DFT results

[LAK on r2SCAN geometries] amorphous InGaZnO4 of low density (5.24 g/cm³), Zn atom (bonded to 3 O at 1.80 to 2.04 Å), defect-free, quenched sample 6 (remark: such values missed their lab check; a learned potential made the glass; the sign means little, as η is near 1): quadrupole coupling C_Q of ⁶⁷Zn = -48.4 MHz
[r²SCAN] amorphous mixed oxide of indium, gallium and zinc in the atomic proportions 1:1:4, Zn atom (bonded to 4 O; 3.05 Å from the defect) at an O vacancy holding one H (charge +1; as H on metal; the missing O was bonded to 1 In and 2 Zn; nearest metals Zn at 1.8 Å, In at 2.0 Å, Zn at 3.0 Å, Zn at 3.1 Å and Ga at 3.1 Å) (remark: such values missed their lab check; a learned potential made the glass): quadrupole coupling C_Q of ⁶⁷Zn = 29.1 MHz, field-gradient asymmetry η = 0.33
[LAK on r2SCAN geometries] amorphous In-Ga-Zn oxide (In:Ga:Zn = 2:1:2), Zn atom (bonded to 4 O; 3.84 Å from the defect) at interstitial H (charge -1; as H on metal; nearest metals Zn at 1.5 Å, Zn at 1.9 Å, Zn at 2.3 Å, In at 2.7 Å and Zn at 3.3 Å) (remark: such values missed their lab check; a learned potential made the glass; usually not the lowest form at this charge; includes a lasting rearrangement of the glass): quadrupole coupling C_Q of ⁶⁷Zn = 29.2 MHz
[LAK on r2SCAN geometries] amorphous Ga-Zn oxide (Ga:Zn = 1:2), Zn atom (bonded to 4 O; 3.20 Å from the defect) at interstitial H (charge -1; as H on metal; nearest metals Zn at 1.6 Å, Zn at 1.8 Å, Zn at 2.8 Å, Zn at 3.2 Å and Ga at 3.3 Å) (remark: such values missed their lab check; a learned potential made the glass; usually not the lowest form at this charge; includes a lasting rearrangement of the glass): quadrupole coupling C_Q of ⁶⁷Zn = -16.9 MHz
[r²SCAN] amorphous Ga-Zn-O with Ga:Zn = 1:5, Zn atom (bonded to 3 O; 3.86 Å from the defect) at an O vacancy holding one H (charge -1; as H on metal; the missing O was bonded to 4 Zn; nearest metals Zn at 1.7 Å, Zn at 2.1 Å, Zn at 2.2 Å, Zn at 2.7 Å and Ga at 3.1 Å) (remark: such values missed their lab check; a learned potential made the glass; it may ionize in a larger cell; metals trap two of the electrons, and in HSE06 such forms are almost never as stable as charge +1): quadrupole coupling C_Q of ⁶⁷Zn = 45.3 MHz, field-gradient asymmetry η = 0.87
[r²SCAN] amorphous In-Ga-Zn oxide (In:Ga:Zn = 2:1:3), Zn atom (bonded to 4 O; 3.96 Å from the defect) at interstitial H (charge +1; as a hydroxyl; nearest metals Zn at 2.3 Å, In at 2.3 Å, Zn at 2.4 Å, Ga at 2.7 Å and Zn at 3.0 Å) (remark: such values missed their lab check; a learned potential made the glass): quadrupole coupling C_Q of ⁶⁷Zn = 15.4 MHz, field-gradient asymmetry η = 0.13
[HSE06 on r2SCAN geometries] amorphous In-Zn-O with In:Zn = 1:5, Zn atom (bonded to 5 O; to 4 O without the defect; 3.05 Å from the defect) at an O vacancy (charge +2; the missing O was bonded to 3 In; nearest metals In at 2.1 Å, In at 2.3 Å, In at 2.9 Å, Zn at 2.9 Å and Zn at 3.1 Å) (remark: such values missed their lab check; a learned potential made the glass; includes a lasting rearrangement of the glass): quadrupole coupling C_Q of ⁶⁷Zn = -23.8 MHz
[HSE06 on r2SCAN geometries] amorphous In-Ga-Zn oxide (In:Ga:Zn = 4:2:3), Zn atom (bonded to 4 O at 1.95 to 2.01 Å), defect-free, quenched sample 5 (remark: such values missed their lab check; a learned potential made the glass): quadrupole coupling C_Q of ⁶⁷Zn = 29.3 MHz